{"compound": "MnAl2O4 spinel", "space_group": "Fd-3m", "system": "(311) surface", "method": "r2SCAN+U", "remark": "may be polar", "surface energy σ [J m-2]": 1.78}
{"compound": "Sn3Br4F8", "space_group": "P21/c", "method": "rev-vdW-DF2", "total magnetic moment per atom [Bohr magnetons per atom]": 0.00}
{"compound": "LaIr3O6", "space_group": "C2/m", "method": "HSE06 hybrid DFT", "calculated minimum vertical gap between the valence and conduction bands [eV]": 3.58}
{"compound": "CdTe", "space_group": "Pnnm", "experiment": "CdTe (F-43m): band gap 1.44 eV (298 K)", "method": "HSE06 hybrid DFT", "calculated minimum vertical gap between the valence and conduction bands [eV]": 1.64}
{"compound": "CaYMgTaO6", "space_group": "Pc", "method": "r2SCAN meta-GGA", "mass density [g/cc]": 6.08, "decomposition energy (negative if stable) [meV atom⁻¹]": -11, "cohesive energy per atom [eV per atom]": 6.69}
{"compound": "Ba4CoTa2NbO12", "space_group": "#166", "method": "r2SCAN meta-GGA", "remark": "the magnetic order is undecided", "total magnetic moment per atom [Bohr magnetons per atom]": 0.15}
{"compound": "OsC2O2I2", "space_group": "Pbca", "method": "r2SCAN meta-GGA", "atomic volume [Å^3/atom]": 26.5}
{"compound": "MgCdTe2", "space_group": "#160", "method": "HSE06+D3", "calculated minimum vertical gap between the valence and conduction bands [eV]": 2.34, "calculated SOC-corrected band gap [eV]": 2.05, "mass density [g/cc]": 4.95, "decomposition energy (negative if stable) [meV atom⁻¹]": 37}